{"compound": "1T-NiTe2", "system": "-1% (0001) biaxial strain", "method": "LDA", "Fermi velocity averaged over the Fermi surface [10⁵ m/s]": 6.427, "strain energy [meV/atom]": 1.954, "half-trace of the in-plane stress tensor (compression negative) [GPa]": -1.479}
{"compound": "beta′-AgZn", "space_group": "Pm-3m", "method": "GGA-PBE", "density of states within about 0.2 eV of the Fermi energy [states/eV per atom]": 0.253, "Fermi velocity averaged over the Fermi surface [10⁵ m/s]": 14.44}